Simulation summary

Q: What does r²SCAN give for NiPdIn2 (Pmm2) (+1% biaxial strain in the (001) plane)?
A: The maximum first-shell Ni–neighbour separation r_max is 3.246 Å and the (001) out-of-plane strain is -1.042 %.

Task: estimate the r²SCAN result for W2Ru5Ni (Amm2).
Answer: maximum first-shell Ni–neighbour separation r_max 2.721 Å

Q: What does r²SCAN give for Cu4NiSi2S7 (C2) (at 3 GPa)?
A: The maximum first-shell Ni–neighbour separation r_max is 2.252 Å and the (V − V0)/V0 is -3.167 %.

Task: estimate the r²SCAN result for Hf4Co2NiPt (Pm) (at 10 GPa).
Answer: maximum first-shell Ni–neighbour separation r_max 2.682 Å and (V − V0)/V0 -5.069 %

Task: estimate the PBEsol result for MnNi2 (P21/m) (-1.5% uniaxial strain along [100]).
Answer: maximum first-shell Ni–neighbour separation r_max 2.503 Å and avg. transverse strain εT 0.385 %

Task: estimate the PBEsol result for Fe3Co2Ni7 (C2) (-1% biaxial strain in the (001) plane).
Answer: maximum first-shell Ni–neighbour separation r_max 2.480 Å and (001) out-of-plane strain 0.540 %

Q: What does r²SCAN give for La4NiO8 (Cmmm) (+0.5% uniaxial strain along [001])?
A: The maximum first-shell Ni–neighbour separation r_max is 2.000 Å and the avg. transverse strain εT is -0.155 %.

Q: What does HSE06 give for BaNiO2 (Cmcm) (+2.4% biaxial strain in the (100) plane)?
A: The maximum first-shell Ni–neighbour separation r_max is 1.883 Å and the (100) out-of-plane strain is -1.095 %.